Compound, Space group, Theory, Result
Ca₈RhAg₂, C2/m, DFT-r2SCAN, interband ε2 at 3 eV 3.4; interband ε2 at 5 eV 3.2
SrAg₄Ge₂, Cmmm, DFT-r2SCAN, interband ε2 at 0.5 eV 36; interband ε2 at 0.75 eV 29; interband ε2 at 1 eV 26; interband ε2 at 1.25 eV 16; interband ε2 at 1.5 eV 14; interband ε2 at 2 eV 9.7
Sr3MgIr8, R3m, DFT-r2SCAN, interband ε2 at 0.5 eV 67; interband ε2 at 0.75 eV 57; interband ε2 at 1 eV 53; interband ε2 at 1.25 eV 53; interband ε2 at 1.5 eV 60; interband ε2 at 2 eV 31
La₃Ge₇, Cmmm, DFT-r2SCAN, interband ε2 at 0.5 eV 102; interband ε2 at 0.75 eV 63; interband ε2 at 1 eV 53; interband ε2 at 1.25 eV 36; interband ε2 at 1.5 eV 24; interband ε2 at 2 eV 17
ZrTiSnC, P3̄m1, DFT-r2SCAN, interband ε2 at 0.5 eV 39; interband ε2 at 0.75 eV 35; interband ε2 at 1 eV 23; interband ε2 at 1.25 eV 19; interband ε2 at 1.5 eV 19; interband ε2 at 2 eV 18
FeCo5, P-3m1, DFT-r2SCAN, interband ε2 at 3 eV 19; interband ε2 at 5 eV 4.5
antiperovskite Co₃SnC, -, DFT-r2SCAN, interband ε2 at 0.5 eV 43; interband ε2 at 0.75 eV 26; interband ε2 at 1 eV 21; interband ε2 at 1.25 eV 17; interband ε2 at 1.5 eV 25; interband ε2 at 2 eV 11
Ni₁₂AlSb₃, P4/mmm, DFT-r2SCAN, interband ε2 at 3 eV 9.1; interband ε2 at 5 eV 8.3